DFT results

crystal, symmetry, case, theory, remark, result, experiment
InB2, P6/mmm, -, LDA, -, volume 11.3 Å³ per atom, -
MgGeSbAs, I212121, 1/1 superlattice, PBEsol, doubtful: the gap is so narrow that the bands may be inverted, hole mass (harmonic mean over directions) 0.073 m_e, -
Lu2H2ClI3, P3m1, -, HSE06+D3, -, theoretical band gap 4.05 eV, -
Cu3Au-type PbPd3, -, -, vdW-DF3-opt2, -, density of states within about 0.4 eV of the Fermi level 0.471 states/eV per atom, -
RhCr2, Fd-3m, -, r²SCAN, -, lattice constant a 6.627 Å; density 9.443 g/cm³; mean distance to the nearest neighbour 2.478 Å; mean distance from Rh to its 16 nearest neighbours 2.778 Å, -
FeSi2, P4/mmm, -, HSE06, doubtful: it includes the strain energy of another functional's geometry, formation energy -0.03 eV per atom, formation enthalpy -77.8 kJ/mol (tetragonal)
A15 Nb3Ge, Pm-3n, -, r²SCAN, -, lattice constant a 5.147 Å; density 8.556 g/cm³; mean distance to the nearest neighbour 2.650 Å; mean distance from Ge to its 12 nearest neighbours 2.877 Å, "a = 5.167 Å (Cr3Si type, Ge-rich limit of homogeneity range), density 8.47 g/cm³ (β-W type, X-ray density)"
Ba4ZnCd, P4/mmm, 1 + 1 superlattice, r2SCAN+D4, -, density of states within about 0.4 eV of the Fermi level 0.939 states/eV per atom, -
HgZnCd2S4, Pc, 2/2 superlattice, r²SCAN, -, density 5.357 g/cm³; mean distance to the nearest neighbour 2.439 Å; lattice constant a 7.060 Å; lattice constant b 8.176 Å; lattice constant c 7.042 Å; β of the conventional cell 109.3 °, -
AlCuNiZr, P-3m1, -, PBEsol, -, formation energy -0.52 eV per atom, -
MnZnMo2O8, P2, 1 + 1 superlattice, HSE06, -, theoretical band gap 1.88 eV, -
LiSeAsS, Pm, -, RPA@r2SCAN, doubtful: it includes the strain energy of another functional's geometry, formation energy -0.72 eV per atom, -
CoIrNiPtCu6, P1, 2 + 2 superlattice, PET-OMat-S (machine-learned potential), -, shear modulus (Hill average) 71.05 GPa; Young's modulus (Hill average) 187.5 GPa; Poisson's ratio (Hill average) 0.319; longitudinal speed of sound in a polycrystal 4.739 km/s; transverse speed of sound in a polycrystal 2.442 km/s; elastic Debye temperature 352.2 K, -
Ti4Cd2SiC, P2/c, 2/2 superlattice, r²SCAN, -, reflectance at 589 nm 49.94 %; refractive index at 589 nm 2.989; extinction coefficient at 589 nm 2.824; refractive index at 193 nm 1.198; extinction coefficient at 193 nm 2.268, -
GeP, -, "nanosheet, bilayer, parallel stacking, P over P", HLE17, -, electron affinity 5.47 eV, -
PbInCu10, Pmmm, -, HSE06, -, theoretical band gap 0.00 eV, -